Calculated properties

Compound, Space group, Case, Theory, Remark, Result
intermetallic RuIr3, No. 47, -, GGA-PBEsol, -, phonon-limited resistivity at 300 K 6 μΩ cm
intermetallic MgZr6Al, No. 123, -, GGA-PBEsol, -, lattice constant a 4.381 Å; lattice constant c 8.724 Å; density 5.937 g/cm³; mean distance to the nearest neighbour 3.060 Å
Ti2PdB2 (titanium palladium boride), No. 65, -, GGA-PBEsol, without LO-TO splitting, highest zone-center phonon 843 cm⁻¹
Na2Li2Cl3Br, No. 123, -, r²SCAN, -, density 2.471 g/cm³; mean distance to the nearest neighbour 2.728 Å; lattice constant a 5.456 Å; lattice constant c 5.558 Å; mean distance from Li to its 6 nearest neighbours 2.745 Å; mean distance from Na to its 6 nearest neighbours 2.745 Å
intermetallic Ir3PtSn8, No. 221, -, GGA-PBEsol, -, shear modulus (Hill average) 39.22 GPa; Young's modulus (Hill average) 106.7 GPa; highest zone-centre vibration of the computed cell 178.7 cm⁻¹; Poisson's ratio (Hill average) 0.360; longitudinal speed of sound in a polycrystal 4.018 km/s; transverse speed of sound in a polycrystal 1.881 km/s
intermetallic MgCdSc8Zr2, No. 139, "ε_biax = +1.6% in the (110) plane, all other strains zero", HISS, -, "density of states within about 0.4 eV of the Fermi level 0.984 states/eV per atom; energy relative to the unstrained cell 6.124 meV/atom; mean in-plane stress, positive in tension 2.457 GPa"
intermetallic ZrPd2Ag, No. 139, -, GGA-PBEsol, -, elastic constant C13 141.1 GPa; elastic constant C33 253.7 GPa; elastic constant C44 89.69 GPa; Drude plasma energy (mean over directions) 4.468 eV; Drude plasma energy (in the basal plane) 4.543 eV; Drude plasma energy (along c) 4.314 eV
Ba2Mg4Se5S, C2, -, r²SCAN, -, electron effective mass 0.43 electron masses
RbH2SI, No. 51, -, GGA-PBEsol, -, volume 31 Å³ per atom
ZnBAlS4, I-4, -, PET-OMAD-S (machine-learned potential), -, formation energy -0.8 eV per atom
Sr3VBiO8 (strontium vanadium bismuth oxide), No. 160, -, SevenNet-0 (machine-learned potential), without LO-TO splitting, highest zone-center phonon 805 cm⁻¹
CsNaMg2P2 (cesium sodium magnesium phosphide), No. 99, -, r²SCAN, -, static dielectric constant 12